DFT results

When the (010) facet of Zr2Ti3Ge4 [#14] (10.3 Å film) is calculated with HSEsol, the theoretical energy gap is 0.00 eV.
We ran DFT-LDA on the (110) facet of CdSn4Te5 [#79] (13.9 Å film) (remark: doubtful: it includes the strain energy of another functional's geometry) and found that its surface energy is 0.40 J m-2.
We ran r²SCAN on FeRh4Ni [Pm] and found that its magnetic moment is 0.96 μB/atom.
When the (100) facet of SrRuIrGa2 [#119] (6.4 Å film) is calculated with r²SCAN+SOC, the electron work function is 3.92 eV.
We ran r²SCAN on Co4Ag4Cu3Ru [#8] and found that its volume per atom is 13.7 Å³ per atom.
When RbK2I3 [#71] is calculated with HSE, the theoretical energy gap is 4.83 eV.
When the (110) facet of Ba3Ga2 [#15] (18.4 Å film) is calculated with GGA-PBEsol, the DOS within ~0.2 eV of E_F is 0.783 states/eV per atom.
When the (10-10) facet of Y3Se2 [#167] (7.9 Å film) is calculated with HSE, the theoretical energy gap is 0.00 eV.
When a neutral Co-on-Ti antisite in Ti2CoNi2Si4 [P-3m1] (36-atom cell, from the pure elements) is calculated with GGA-PBEsol, the ΔE_f is 1.47 eV.
We ran PET-OMAD-S (machine-learned potential) on a Ga atom occupying an In lattice site (Ga_In) in InSbSnS [#160] (1 in 8) and found that its substitution energy E_sub is -0.02 eV.
We ran r²SCAN on the (10-10) facet of Ta2PdAl3 [#194] (13.4 Å film) and found that its electron work function is 4.21 eV.
We ran HSE on the (100) facet of PbSn4Se5 [#12] (18.3 Å film) (remark: doubtful: the cells may differ in a second way, such as a distortion that only some of them made, so their differences needn't come from the stated change) and found that its theoretical energy gap is 0.35 eV.
When the (110) facet of WNi3Zn2 [#123] (3.8 Å film) is calculated with HSE, the electron work function is 4.22 eV.
When Sn3GeP4 [#12] is calculated with r²SCAN+D3(BJ), the density is 4.518 g/cm^3, the avg. NN distance r_NN is 2.435 angstrom, the lattice constant a is 13.32 angstrom, the b is 7.693 angstrom, the c is 9.101 angstrom and the β (conventional cell) is 119.4 degrees.
When the (11-20) facet of MgCdSe2 [#166] (5.9 Å film) is calculated with LAK (remark: doubtful: it includes the strain energy of another functional's geometry), the surface energy is 0.74 J m-2.
We ran r²SCAN on the neutral Ir vacancy (V_Ir) (site 3 of 3) in La2Ir4Sn3Ge [#115] (30-atom cell) and found that its DOS within ~0.4 eV of E_F is 0.509 states/eV per atom.
We ran r²SCAN on a Pb atom occupying a Sn lattice site (Pb_Sn) (site 1 of 3) in Sn3GeSi6 [#8] (1 in 9) and found that its substitution energy E_sub is 0.54 eV.
We ran HISS on Te substituting for Br (next to 3 Pb) in a sheet of CaPb2Br6 (1 in 18) (remark: doubtful) and found that its valence band maximum below the vacuum level is 7.30 eV.
When the neutral Zr vacancy (V_Zr) in HfZrS3Te [#164] (36-atom cell, from the pure elements) is calculated with MS0 (remark: doubtful: it includes the strain energy of another functional's geometry), the ΔE_f is 4.39 eV.
When the (100) facet of LiAgMoO4 [#82] (7.6 Å film) is calculated with r²SCAN+rVV10, the conduction band minimum below the vacuum level is 3.87 eV.
When MgCd3Hf4Bi4 [#38] is calculated with GGA-PBEsol, the formation energy is -0.17 eV per atom.
We ran HSE on a neutral Si vacancy (site 5 of 5) in Si5C [P2/m] (48-atom cell, Si-rich) (remark: doubtful: it includes the strain energy of another functional's geometry) and found that its ΔE_f is 1.66 eV.
When a (110) film of Sc4PdIn3 (about 9 Å thick (on the ordered crystal's own axes), with Al for the outermost In) is calculated with r²SCAN, the DOS within ~0.2 eV of E_F is 0.733 states/eV per atom.
When ZrSnTe4 [Cmc21] is calculated with HSE12, the theoretical minimum direct band gap is 0.911 eV.